Computed values

| Formula | Space group | Theory | Result |
|---|---|---|---|
| 4H-silver | #194 | anisotropic Eliashberg theory in r2SCAN | Tc (anisotropic Eliashberg, r2SCAN, any SOC correction included) 0.0 K |
| RbAgHfTe3 | P21/m | r2SCAN+rVV10 | lattice contribution to the thermal conductivity along a at 300 K (Boltzmann transport, r2SCAN functional) 0.60 W/(m·K); lattice contribution to the thermal conductivity along b at 300 K (Boltzmann transport, r2SCAN meta-GGA) 1.63 W/(m·K); c-axis κ_lat at 300 K from first-principles Boltzmann transport (r²SCAN) 0.75 W/(m·K); phonon MFP at 50% of cumulative κL at 300 K from the Boltzmann transport equation with r2SCAN 23.2 nm; isotopically pure average lattice thermal conductivity at 300 K (r2SCAN, BTE) 1.06 W/(m·K); relative weight of four-phonon processes in the scattering of heat-conducting phonons at 300 K (r2SCAN Boltzmann transport) 9.5 % |
| Pt5InP | P4/mmm | phonons alone in r2SCAN, at 300 K | electron λ_mfp (300 K, r2SCAN) 21.1 nm |
| Co2ZnGe | Fm-3m | DFT (r2SCAN) | density ρ 9.22 g cm⁻³; formation energy ΔEcp relative to the most competing phases 50 meV atom⁻¹; cohesive energy 3.73 eV/atom; DOS at EF 0.34 per eV per atom |